DFT results

Within DFT-PBEsol, Mo$_3$Rh$_5$ (Amm2, #38) is found to have a lowest optical phonon at the zone centre (negative if imaginary) of 122.9 cm⁻¹, an electron-phonon coupling constant λ of 0.472 and an electrons' mean free path at 300 K of 4.612 nm. IBr$_3$ (P$\bar{1}$, #2) was studied in r²SCAN+D3(BJ), where its lowest optical phonon at the zone centre (negative if imaginary) equals 39.03 cm⁻¹. Ca$_2$ZrSnN$_4$ (P2/m, #10) (4 GPa) was studied in DFT-HSE06, where its lowest optical phonon at the zone centre (negative if imaginary) equals 108.4 cm⁻¹. Ca6SeSTe4 (C2/m) was studied in DFT-r2SCAN, where its lowest optical phonon at the zone centre (negative if imaginary) equals 64.79 cm⁻¹, its mean electronic relative permittivity equals 5.625 and its long-wavelength refractive index (mean over directions) equals 2.372. Ca4Cu3AuGa2 (Cm) (+1% biaxial strain in the (001) plane) was studied in DFT-r2SCAN, where its lowest optical phonon at the zone centre (negative if imaginary) equals 60.82 cm⁻¹. Within DFT-HSE06, Rh$_3$PdGa$_2$ (P$\bar{3}$m1, #164) is found to have a lowest optical phonon at the zone centre (negative if imaginary) of 113.9 cm⁻¹. Within r²SCAN+rVV10, GeSbTe$_3$ (R3m, #160) (ε = -2.4% along [1$\bar{1}$00], all other strain components zero) is found to have a lowest optical phonon at the zone centre (negative if imaginary) of 42.28 cm⁻¹. LuGaNb2O8 (Cm) was studied in DFT-r2SCAN, where its lowest optical phonon at the zone centre (negative if imaginary) equals 80.18 cm⁻¹, its mean electronic relative permittivity equals 4.203 and its long-wavelength refractive index (mean over directions) equals 2.050. Ti$_6$SeO$_5$ (P$\bar{6}$2m, #189) ((10$\bar{1}$0) plane strained biaxially by +2%, remaining dimensions unchanged) was studied in CHGNet 0.3.0 (machine-learned potential), where its lowest optical phonon at the zone centre (negative if imaginary) equals 72.15 cm⁻¹. Zr$_3$SeS$_5$ (R3, #146) (-0.5% biaxial strain parallel to (0001)) was studied in r²SCAN+D3(BJ), where its lowest optical phonon at the zone centre (negative if imaginary) equals 65.98 cm⁻¹. Within DFT-r2SCAN, CsInSe$_2$ (I$\bar{4}$m2, #119) is found to have a lowest optical phonon at the zone centre (negative if imaginary) of 55.02 cm⁻¹. ScAl3N4 (R3m) was studied in DFT-r2SCAN, where its lowest optical phonon at the zone centre (negative if imaginary) equals 97.58 cm⁻¹, its mean electronic relative permittivity equals 4.918, its long-wavelength refractive index (mean over directions) equals 2.218 and its birefringence (extraordinary less ordinary index) equals -0.054.